Calculated properties

When a (100) thin film of intermetallic RhPd4Ni4 (film thickness ~8 Å, plane indexed on the ordered lattice, Co replacing the outermost Ni atoms) is calculated with BEEF-vdW, the spin polarization near the Fermi level is -68.08 % and the largest atomic spin magnetic moment is 2.050 μ_B. We ran WC on triclinic intermetallic Ag2Pd4Al (P1) (remark: doubtful: it includes the strain energy of another functional's geometry) and found that its mixing enthalpy with respect to R-3 Ag6Al and R-3 Pd6Al is -35.93 meV/atom. When Al substituting for Fe (site 2 of 2) in Mn3Fe4 (R3) (1 in 20) is calculated with hybrid DFT (HSE06), the DOS within ~0.4 eV of EF is 0.358 states/eV per atom, the spin polarization near the Fermi level is -24.79 %, the M_tot per cell is 118.8 μ_B and the largest atomic spin magnetic moment is 4.121 μ_B. When monoclinic BaSrH2Br4 (Pm) is calculated with DFT (r2SCAN), the mean nearest-neighbour (NN) distance of barium for a coordination number of 7 is 3.155 angstrom and the mean nearest-neighbour (NN) distance of strontium for a coordination number of 7 is 3.163 angstrom. We ran rev-vdW-DF2 on trigonal lanthanum zirconium palladium antimonide (LaZrPd2Sb2) (P-3m1) and found that its DOS within ~0.2 eV of EF is 0.520 states/eV per atom. When monoclinic intermetallic Sr2Ni5PdSn (Cm) is calculated with PET-OMat-S (machine-learned potential), the formation energy is -0.12 eV atom⁻¹. We ran TM on Cr at the Ca position (CrCa) in scheelite-type CaMoO4 (I41/a) (1/4 substitution) (remark: doubtful: it includes the strain energy of another functional's geometry) and found that its substitution energy E_sub is 5.42 eV. We ran hybrid DFT (HSE06) on a (101)-oriented surface of tetragonal yttrium rhodium aluminum germanide (Y2RhAl4Ge2) (I4/mmm) (8.1 Å thin film) and found that its DOS within ~0.2 eV of EF is 0.497 states/eV per atom. When monoclinic CaH4SeO6 (C2/c) is calculated with GAM, the calculated maximum bandgap in the neighbourhood of the Fermi energy is 4.079 eV and the calculated HOMO-LUMO gap is 4.079 eV. We ran MS0 on SbTaO4 (Cmc21) and found that its formation energy is -2.28 eV atom⁻¹. When Na2MgSnSe4 (I-4) is calculated with PET-OMat-S (machine-learned potential) (remark: doubtful: it relaxed to a cell whose proportions differ from the given one's by over 8%; without LO-TO splitting), the highest phonon wavenumber at q = 0 (without LO–TO splitting) is 276 cm^-1. We ran hybrid DFT (HSE06) on a (100)-oriented surface of orthorhombic rubidium copper oxide (RbCuO2) (Cmcm) (4.9 Å thin film) and found that its surface energy per unit area is 0.17 J/m^2. When the (010) surface of Ba2GeNAs (P21/m) (10.4 Å film) is calculated with optPBE-vdW (remark: doubtful: it includes the strain energy of another functional's geometry), the surface energy per unit area is 0.50 J/m^2. We ran SG4 on a neutral Cd self-interstitial (Cd_i) in monoclinic cadmium mercury zinc telluride (CdHgZn6Te8) (Cm) (supercell size: 32 atoms, reference: pure elements) (remark: doubtful: it includes the strain energy of another functional's geometry) and found that its E_form is 0.57 eV. We ran optPBE-vdW on Cu3ScIn2O6 (C2/m) and found that its calculated bandgap energy is 1.02 eV. We ran hybrid DFT (HSE06) on a sheet of W2S3Te and found that its a-axis length is 3.247 angstrom, its b-axis lattice constant is 5.584 angstrom and its thickness between the outermost atoms is 3.482 angstrom. When orthorhombic indium aluminum sulfide (InAlS3) (Cmc21) is calculated with PBEsol+D3, the calculated bandgap energy is 1.93 eV. When Mg substituting for Au in LaAuO3 (P21/m) (1 in 6) is calculated with DFT (PBEsol), the M_tot per cell is 1 μ_B and the largest atomic spin magnetic moment is 0.123 μ_B. We ran r2SCAN+SOC on Nb at the Ta position (NbTa) (site 3 of 3) in trigonal intermetallic Ta5Mo4 (P-3m1) (1/20 substitution) and found that its DOS within ~0.4 eV of EF is 0.791 states/eV per atom. We ran DFT (PBEsol) on O at the S position (OS) in rhombohedral Sc2SbS (R-3m) (1/7 substitution) and found that its substitution energy E_sub is -0.62 eV. When a (100)-oriented surface of tetragonal beryllium zinc sulfide (BeZn4S5) (I-4m2) (3.7 Å thin film) is calculated with hybrid DFT (HSE06) (remark: doubtful: it includes the strain energy of another functional's geometry), the surface energy per unit area is 0.37 J/m^2. When Zr substituting for Ca in CaCu4In (F-43m) (1 in 4) is calculated with DFT (r2SCAN), the a-axis length is 7.143 angstrom, the ⟨dNN⟩ (dopant site, 16-fold coordination) is 2.955 angstrom and the lattice volume change on a per-atom basis is -1.815 %. We ran DFT (PBEsol) on Gd at the La position (GdLa) (14-fold site) in rhombohedral intermetallic La3Ir2 (R-3) (1/18 substitution) and found that its substitution energy E_sub is -0.27 eV. When Pb at the Pt position (PbPt) in hexagonal platinum boride (Pt2B) (P63/mmc) (1/16 substitution) is calculated with LAK, the DOS within ~0.4 eV of EF is 0.364 states/eV per atom.